Simulation summary

MgZnO2 (Pmc21) with W on 3.12% of the Mg sites (6.6×10²⁰ cm⁻³), ordered alloy, periodic array of neutral dopants, at the undoped r2SCAN lattice, site symmetry m, no spin-orbit coupling by LAK on r²SCAN geometries (remark: not checked against measurements; another form is close in energy, and other methods may prefer it) => calculated mean energy of the majority-spin W d level in the gap above the valence band edge 2.11 eV, calculated lower edge of the majority-spin in-gap W d band relative to the VBM 2.01 eV, calculated upper edge of the majority-spin W d in-gap level relative to the VBM 2.22 eV, percent occupancy of the majority-spin W d level in the forbidden gap 100 %, W character of the majority spin in-gap W d level 67 %